Calculated properties

| Crystal | Symmetry | Theory | Result |
|---|---|---|---|
| La11Y5O24 | No. 5 | r²SCAN | average Bader charge of La 2.09 e; average Bader charge of Y 2.22 e; average Bader charge of O -1.42 e |
| Nb2MoO8 | No. 1 | r²SCAN | distance between the nearest molybdenum and oxygen atoms 1.72 Å; distance between the nearest niobium and oxygen atoms 1.78 Å |
| Zr3RuCu2 | P4/mmm | r²SCAN | average volume per atom 17 A^3/atom |
| La3AgAu | No. 63 | r²SCAN | calculated E_gap with SO coupling 0.00 eV |